## interstitial O near the GeO₂/Ge(001) interface, 1.2 Å into the Ge from interface 1, bonded to 2 Ge at charge 0, bonded to 2 Ge at charge -2
HSE06 results
remark: one site in one model; one charge is only metastable; its rebonding leaves an atom further out short of a bond; not converged with the cell's size; its depth differs with its charge; this method missed its lab check
transition level above valence band of amorphous GeO2 (0/-2): 4.60 eV
transition level below conduction band of amorphous GeO2 (0/-2): 0.59 eV